Calculated properties

| formula | symmetry | case | functional | remark | result |
|---|---|---|---|---|---|
| rutile TiO2 with 1 Be for Ti and 1 interstitial Be in 16 formula units | - | lowest arrangement found, stress-free, space group C2/m | PBEsol | not checked against measurements; the rutile cell is partly reconstructed; the rutile cell can't hold a distortion that may lower it | min. optical phonon freq. at Γ (49 atoms/cell, no NAC) 66 cm-1; Gamma-point frequency of the top optical branch (49-atom cell, nonanalytic term omitted) 839 cm-1 |
| bare (100)-oriented silicon surface with asymmetric dimers in a primitive (2×2) pattern | - | O atom (bonded to C and Si; one of 3 alike) of intact adsorbed Si(OEt)4, 0.85 nm⁻² coverage | HSE06 ΔSCF on r2SCAN+rVV10 geometries | not checked against measurements; at best metastable, as a reacted form is lower | O 1s XPS chemical shift with respect to gaseous tetraethyl orthosilicate (O bonded to C and Si) 0.51 eV |
| the (-113) twin boundary in monoclinic HfO2 | - | - | r²SCAN | not checked against measurements; may depend on the cell's size | interfacial work of separation 2.01 J/m^2 |
| decomposition of chemisorbed or physisorbed SiHI to surface-bound SiH and I on Co/Si-terminated CoSi(100) | - | - | harmonic transition-state theory on optB88-vdW//rev-vdW-DF2 | the same calculation in rev-vdW-DF2 missed its lab check on barriers | log10 of the reverse rate coefficient in s⁻¹ per surface site at 300 °C, for unit coverages of the reacting species 11.7 |
| clean copper (111) surface | - | reaction [C2H2O2]H* + RuO4 → [C2H2O2]ORuO2(OH)* at a full inhibitor layer of acetic acid (bound by AcOH → C2H3O2* + ½ H2; 6.7 per nm²), 1.48 nm² periodic slab, gas held at 10 Pa | transition-state theory on rev-vdW-DF2//r2SCAN+rVV10 | not checked against measurements; from a constrained structure, not a true saddle; the adsorbed precursor is ionized, so this holds only at about one per cell; the product can fall back, so it assumes a further step that takes 1 s; with estimated vibrations | log10 of the site-normalized net reaction rate in s⁻¹ at 150 °C, with competing channels neglected -4.4; log10 of the site-normalized net reaction rate in s⁻¹ at 250 °C, with competing channels neglected -6.0; log10 of the site-normalized net reaction rate in s⁻¹ at 350 °C, with competing channels neglected -7.1 |
| β-SiC | - | Cuᵢ, in the lowest-lying minimum on its diffusion path | PBEsol | not checked against measurements | triply degenerate eigenvalue of the elastic dipole tensor (q = +1, EF = Ev, > 0 for dilatation of the crystal) 14.0 eV |
| InCu₂Lu₂ | P4/mbm | DFT-r2SCAN optimised crystal structure | r²SCAN | - | resistivity–mean free path product for transport along a, constant-λ approximation 17.4 ×10⁻¹⁶ Ω m²; ρ₀λ product along c (constant mean free path approximation) 7.85 ×10⁻¹⁶ Ω m²; ratio λ/⟨σ⟩ of mean free path to direction-averaged conductivity (constant λ) 12.4 ×10⁻¹⁶ Ω m² |
| AlIr | Pm-3m | randomly distributed Ir vacancies, 2.8 defects per 100 lattice sites, i.e. 6% of the Ir sublattice | PBEsol | - | theoretical density 13.1 g cm⁻³; volume dilatation referred to a perfect lattice of as many sites (uncertain by no less than 0.5 percentage points) -1.0 % |